Q: What does r²SCAN give for Li at an Ta site in a-TaC (averaged over the different sites) (remark: a learned potential made the glass)?
A: The Bader charge of Li is 0.87 e, the Bader volume of Li is 3.2 Å³, the magnetic moment of Li is 0 μB and the distance from Li to its nearest atom is 2.19 Å.